DFT results

With r2SCAN, we obtain for tetragonal CaSmNi2Ga2 in P4mm, no. 99 (remark: 4f levels left out) a theoretical Eg of 0.00 eV.

Calculations on Sr2CuInO4 in P21/c with HSE06 yield a theoretical Eg of 3.33 eV.

With HSE06, we obtain for monoclinic SnGeO2F4 in P21/c, no. 14 a theoretical Eg of 4.03 eV.

Calculations on cubic InAs in F-43m, no. 216 with HSE06 yield a theoretical Eg of 0.43 eV. As measured, it has a band gap of 0.35 eV (zincblende, 298 K, direct).